Calculated properties

La-Rh-Bi compound La₂Rh₄Bi₃ [#64] | DFT-r2SCAN | formation energy: -0.60 eV/atom
Cs₈MnAu₈I₁₅Br₈ [#1] | r²SCAN+rVV10 (remark: the magnetic order is undecided) | magnetic moment: 0.12 μB/atom
europium lead oxide (Eu₃PbO) [#221], (211) surface plane | DFT-r2SCAN | work function: 2.58 eV
MgSnAsP [#24] | DD-r²SCANH with spin-orbit coupling | theoretical band gap: 1.99 eV